{"compound": "wurtzite ZnO", "space_group": "P63mc", "system": "Ag on Zn's site next to N on O's site, charge 0, spin 1, about C1 symmetry, nucleus: Zn with 3 O at 1.95 to 1.98 Å and 1 N at 1.97 Å, 1.97 Å from the atom with the most spin", "method": "hybrid DFT (HSE06)", "remark": "the ground state is unsure; the isotropic part lacks core polarization", "⁶⁷Zn A-tensor principal value closest to zero [MHz]": -9.59, "principal component of A(⁶⁷Zn) with the second-largest absolute value [MHz]": -13.5, "largest-magnitude principal value of the ⁶⁷Zn hyperfine tensor [MHz]": -14.8}